DFT results

Crystal & Symmetry & System & Functional & Remark & Result & experiment \\
\hline
tetragonal Pd9Ti2Mg & P4/mmm, no. 123 & neutral point defect V_Ti, 48-atom cell, from the pure elements & PET-OMat-S (machine-learned potential) & - & E_f 3.81 eV & - \\
trigonal InZnCsCl6 & P312, no. 149 & neutral point defect F_i, 27-atom cell & DFT-LDA & - & total magnetic moment per cell 1 μB; largest on-site spin moment 0.275 μB & - \\
monoclinic Y5SbSe4 & C2/m, no. 12 & point defect Br_Se (site 2 of 2), 1 in 20 & r2SCAN+SOC & doubtful: it includes the strain energy of another functional's geometry & energy of substitution 1.76 eV & - \\
monoclinic TiHfS2Se2 & C2/m, no. 12 & ultrathin sheet, 1 layer & r2SCAN+D3(BJ) & - & electron affinity 5.51 eV & - \\
C11b PdTi2 & - & point defect Pt_Pd, 20% Pt & r2SCAN meta-GGA & - & lattice parameter a 3.109 Å; cell parameter along the c axis 9.880 Å; mean distance between the dopant and its 8 nearest neighbours 2.727 Å; relative change in volume per atom -0.115 % & - \\
orthorhombic tungstia & Pbcm, no. 57 & point defect N_O (site 1 of 3), 1 in 24 & HLE16 & doubtful & calculated widest gap in the density of states around EF 0.631 eV & undoped WO3 (P21/c): band gap 2.7 eV (indirect) \\
V3Mn2Co & P4/mmm & neutral Mn-on-Co antisite, 24-atom cell, from the pure elements & r2SCAN meta-GGA & doubtful & E_f -0.62 eV & - \\
rhombohedral GaIn3AsSb3 & R3m, no. 160 & point defect Cd_In (next to 3 As and 1 Sb), 1 in 12 & vdW-DF3-opt2 & - & energy of substitution 0.34 eV & - \\
tetragonal InPd2Np2 & P4/mbm, no. 127 & (100) slab, 3.8 Å film & HSE06 hybrid DFT & not the ground state & net magnetic moment μ 1.79 μB/atom & - \\
orthorhombic Ga4Sr3 & Immm, no. 71 & (010) slab, 4.7 Å film & r2SCAN meta-GGA & - & vacuum work function 2.00 eV & - \\
Ba3Al4 & Immm & (100) surface, 11.4 Å film & TASK & - & vacuum work function 2.31 eV & - \\
hexagonal yttrium(III) phosphate & P6222, no. 180 & - & r2SCAN meta-GGA & - & ΔEf -3.10 eV atom⁻¹ & - \\